First-principles data

| Compound | Space group | System | Method | Work function [eV] |
|---|---|---|---|---|
| NdCu2Sn2 | C2/m | (201) surface | r2SCAN+rVV10 | 4.4 |
| In₂Ti₅ | C2/m | (311̄) face | DFT-r2SCAN | 4.3 |
| Pt₂TiMg | P4/mmm | (103) face | DFT-r2SCAN | 4.2 |
| Os₂TaTi | Fm3̄m | (211) face | r2SCAN+rVV10 | 4.2 |
| Zr₆GaN₃ | P2₁/m | (201̄) face | DFT (LDA) | 4.2 |
| PrZnAl | C2/m | (11-2) surface | DFT-r2SCAN | 3.4 |
| Ti₉C₂N₄ | P3̄c1 | (112̄3) face | DFT-PBEsol | 4.0 |
| Sc₆SeS₅ | C2/m | (131) face | r2SCAN+rVV10 | 2.8 |
| Pd₂SrAs₂ | I4/mmm | (105) face | r2SCAN+rVV10 | 3.4 |
| Zr₆C₂O | Pnnm | (013) face | DFT-r2SCAN | 3.2 |
| Ag2Te2Se | R-3m | (100) surface | r2SCAN+rVV10 | 5.2 |
| Al₅CoMn | Cmcm | (010) face | DFT-r2SCAN | 4.2 |